First-principles data

MoN in P3m1; vdW-DF3-opt2; density of states within about 0.4 eV of the Fermi level: 0.568 states/eV per atom
Mn2FePt4Ni4 in Immm; r2SCAN; density of states within about 0.4 eV of the Fermi level: 0.735 states/eV per atom; spin polarisation near the Fermi level: -42.56 %; largest spin moment on one atom: 3.845 μB; energy of mixing from Fe3Pt4Ni4 and Mn3Pt4Ni4 in the Immm structure: 2.554 meV/atom